[LAK on r2SCAN geometries] amorphous oxide of Ga and Zn in the atomic ratio 1:2, O atom (bonded to 1 Ga and 3 Zn at 1.87 to 2.13 Å) (the lower in coupling of 2 such), defect-free, melt-quenched sample 7 (remark: such values missed their lab check; a learned potential made the glass): ¹⁷O C_Q = -3.01 MHz
[LAK on r2SCAN geometries] amorphous oxide of Ga and Zn in the atomic ratio 2:1, O atom (bonded to 3 Ga at 1.81 to 1.96 Å), defect-free, melt-quenched sample 7 (remark: such values missed their lab check; a learned potential made the glass): ¹⁷O C_Q = 4.74 MHz
[r²SCAN] amorphous In-Ga oxide (In:Ga = 1:5), O atom (bonded to 2 Ga; 3.90 Å from the defect) at an O vacancy holding one H (charge +1; as H on metal; the missing O was bonded to 4 Ga; nearest metals Ga at 1.9 Å, Ga at 2.1 Å, Ga at 2.5 Å, Ga at 2.7 Å and Ga at 3.0 Å) (remark: such values missed their lab check; a learned potential made the glass; the structure isn't a minimum in HSE06; includes a lasting rearrangement of the glass): ¹⁷O C_Q = 5.28 MHz, EFG asymmetry parameter η = 0.53
[r2SCAN with semicore states] amorphous oxide of In and Zn in the atomic ratio 2:1, O atom (bonded to 2 In and 2 Zn at 1.89 to 2.21 Å), defect-free, melt-quenched sample 6 (remark: such values missed their lab check; a learned potential made the glass): ¹⁷O C_Q = 2.56 MHz
[HSE06 on r2SCAN geometries] low-density amorphous InGaZnO4 (5.53 g/cm³), O atom (bonded to 1 In and 3 Zn; 3.71 Å from the defect) at interstitial H (charge +1; as a hydroxyl; nearest metals Zn at 2.4 Å, Ga at 2.7 Å, Zn at 2.8 Å, Ga at 2.8 Å and Zn at 2.9 Å) (remark: such values missed their lab check; a learned potential made the glass): ¹⁷O C_Q = 3.07 MHz
[r²SCAN] amorphous oxide of In and Ga in the atomic ratio 2:1, O atom (bonded to 1 In and 2 Ga; 3.68 Å from the defect) at interstitial H (charge -1; as a hydroxyl; nearest metals In at 2.8 Å, In at 2.8 Å, In at 3.0 Å, In at 3.0 Å and In at 3.2 Å) (remark: such values missed their lab check; a learned potential made the glass; metals trap two of the electrons, and in HSE06 such forms are almost never as stable as charge +1; includes a lasting rearrangement of the glass): ¹⁷O C_Q = 5.85 MHz, EFG asymmetry parameter η = 0.48
[LAK on r2SCAN geometries] amorphous InGaZnO_x (In/Ga/Zn molar ratio 2/3/1), O atom (bonded to 3 In and 1 Zn at 1.98 to 2.20 Å), defect-free, melt-quenched sample 5 (remark: such values missed their lab check; a learned potential made the glass): ¹⁷O C_Q = -1.87 MHz
[r2SCAN with semicore states] amorphous InGaZnO_x (In/Ga/Zn molar ratio 3/2/1), O atom (bonded to 1 In and 2 Ga at 1.80 to 2.17 Å), defect-free, melt-quenched sample 7 (remark: such values missed their lab check; a learned potential made the glass): ¹⁷O C_Q = 4.28 MHz
[LAK on r2SCAN geometries] amorphous InGaZnO_x (In/Ga/Zn molar ratio 1/4/1), O atom (bonded to 1 In and 2 Ga; 3.28 Å from the defect) at an O vacancy holding one H (charge -1; as H on metal; the missing O was bonded to 2 Ga and 1 Zn; nearest metals Zn at 1.6 Å, Ga at 1.7 Å, Ga at 1.9 Å, Ga at 3.2 Å and Ga at 3.2 Å) (remark: such values missed their lab check; a learned potential made the glass; metals trap two of the electrons, and in HSE06 such forms are almost never as stable as charge +1): ¹⁷O C_Q = 4.80 MHz
[LAK on r2SCAN geometries] amorphous InGaZnO_x (In/Ga/Zn molar ratio 1/2/1), O atom (bonded to 1 In and 2 Ga; to 2 Ga without the defect; 3.12 Å from the defect) at an O vacancy (charge +2; the missing O was bonded to 1 In and 2 Zn; nearest metals Zn at 2.0 Å, In at 2.0 Å, Zn at 2.1 Å, Ga at 3.5 Å and In at 3.7 Å) (remark: such values missed their lab check; a learned potential made the glass; includes a lasting rearrangement of the glass): ¹⁷O C_Q = 4.35 MHz
[LAK on r2SCAN geometries] amorphous oxide of In and Ga in the atomic ratio 1:1, O atom (bonded to 2 In and 1 Ga at 1.85 to 2.22 Å), defect-free, melt-quenched sample 7 (remark: such values missed their lab check; a learned potential made the glass): ¹⁷O C_Q = 4.20 MHz
[r²SCAN] amorphous In-Ga oxide (In:Ga = 1:2), O atom (bonded to 1 In and 2 Ga; to 1 In and 3 Ga without the defect; 3.33 Å from the defect) at an O vacancy holding one H (charge -1; as H on metal; the missing O was bonded to 2 In and 1 Ga; nearest metals In at 1.6 Å, Ga at 1.8 Å, In at 2.5 Å, Ga at 3.1 Å and Ga at 3.3 Å) (remark: such values missed their lab check; a learned potential made the glass; metals trap two of the electrons, and in HSE06 such forms are almost never as stable as charge +1): ¹⁷O C_Q = 3.39 MHz, EFG asymmetry parameter η = 0.80
[HSE06 on r2SCAN geometries] amorphous oxide of Ga and Zn in the atomic ratio 1:1, O atom (bonded to 2 Ga and 1 Zn; 3.20 Å from the defect) at an O vacancy holding one H (charge -1; as H on metal; the missing O was bonded to 2 Ga and 1 Zn; nearest metals Ga at 1.7 Å, Ga at 2.0 Å, Zn at 2.2 Å, Ga at 3.6 Å and Ga at 3.6 Å) (remark: such values missed their lab check; a learned potential made the glass; metals trap two of the electrons): ¹⁷O C_Q = 6.09 MHz
[r²SCAN] amorphous oxide of In and Zn in the atomic ratio 1:5, O atom (bonded to 4 Zn; 3.39 Å from the defect) at an O vacancy (charge 0; the missing O was bonded to 1 In and 3 Zn; nearest metals Zn at 1.7 Å, In at 1.8 Å, Zn at 2.1 Å, Zn at 2.2 Å and Zn at 3.2 Å) (remark: such values missed their lab check; a learned potential made the glass; includes a lasting rearrangement of the glass): ¹⁷O C_Q = 0.98 MHz, EFG asymmetry parameter η = 0.21
[LAK on r2SCAN geometries] amorphous oxide of In and Zn in the atomic ratio 1:2, O atom (bonded to 2 In and 3 Zn; 3.25 Å from the defect) at an O vacancy holding one H (charge +1; as H on metal; the missing O was bonded to 4 Zn; nearest metals Zn at 1.9 Å, Zn at 1.9 Å, Zn at 2.4 Å, Zn at 3.1 Å and Zn at 3.2 Å) (remark: such values missed their lab check; a learned potential made the glass): ¹⁷O C_Q = -2.07 MHz
[LAK on r2SCAN geometries] amorphous In-Ga-Zn oxide (In:Ga:Zn = 2:1:2), O atom (bonded to 3 In and 1 Zn; 3.18 Å from the defect) at an O vacancy holding one H (charge +1; as H on metal; the missing O was bonded to 1 In and 3 Zn; nearest metals Zn at 1.9 Å, Zn at 2.3 Å, Zn at 2.5 Å, In at 2.8 Å and Zn at 3.8 Å) (remark: such values missed their lab check; a learned potential made the glass): ¹⁷O C_Q = 1.96 MHz